[DFT (LDA)] O-deficient, Ga-doped monoclinic ZrO₂ (P21/c), 6.25% of cation sites holding Ga and 1.56% of O sites empty for charge neutrality, film constrained in plane to the (001) net of the polar phase, biaxially strained by -1%, own lowest-energy orientation, alloy modeled by one Zr₃₀Ga₂O₆₃ SQS (remark: not checked against measurements): theoretical electronic band gap (counting any defect levels) = 3.56 eV